Calculated properties

Calculations on YSbO4 (Cmmm) with mBJ yield an electron effective mass of 0.42 m₀.
With hybrid DFT (HSE06), we obtain for Pb5HgTe6 (C2/m) (remark: doubtful: so small a gap may close between the k-points) a theoretical energy gap of 0.08 eV.
With DFT (r2SCAN), we obtain for Sc4PS4 (I4/m) a theoretical density of 3.149 g/cm3, a mean nearest-neighbor separation of 2.556 angstrom, an a of 8.274 angstrom, a c-axis length of 5.223 angstrom and a mean P-site bond distance (CN = 4) of 2.534 angstrom.
Calculations on Ta2GeSi3 (Amm2) with DFT (PBEsol) yield a bulk modulus B of 185 GPa.
With DFT (r2SCAN), we obtain for V6PtMg (Pm-3) a theoretical energy gap of 0.00 eV.
Calculations on CdZrZnSn (Pmmm) with DFT (r2SCAN) yield a DOS within ~0.2 eV of E_F of 0.321 states/eV per atom, a mean Fermi velocity ⟨v_F⟩ of 7.138 10⁵ m/s, an intraband plasma frequency ω_p (isotropic average) of 5.294 eV and a (ρλ)_avg over directions of 16.31 10⁻¹⁶ Ω m².
Calculations on NbSe2 (R-3m) with HSE06+D3(BJ) yield a DOS within ~0.4 eV of E_F of 0.428 states/eV per atom and a highest Gamma-point phonon wavenumber of the calculated cell of 339.5 1/cm.
Calculations on Zn2Sn2As3Sb (C2) (biaxially strained by -1.6% in the (001) plane) with SG4 yield a cell volume per atom of 25.9 A^3/atom.
Calculations on Zr2VCr (R-3m) with hybrid DFT (HSE06) (remark: doubtful) yield a cell volume per atom of 19.4 A^3/atom.
With DFT (r2SCAN), we obtain for BaTiF6 (Cmme) an E_form of -3.85 eV/atom.
Calculations on SrAuSb (P63/mmc) with PET-OMat-S (machine-learned potential) yield a lowest ω_opt(Γ) (< 0 if imaginary) of 26.59 1/cm.
With EAM (force field), we obtain for PtPd2 (P-3m1) (remark: without LO-TO splitting) a maximum zone-center phonon frequency (no LO-TO splitting) of 191 1/cm.